free-standing (101) slab of polar orthorhombic (Pca21) HfO2 with 4 cation layers, polar axis c, with 1 × (F⁻ added on the positive face and O replaced by F on the negative face) per 36 Å² cell; PBEsol on r²SCAN+rVV10 geometries (remark: not checked against measurements; the bare film is only metastable); energy change from the bare film (per pair of charges put on the faces, taking up HF and giving off H2O, negative if favorable) -3.451 eV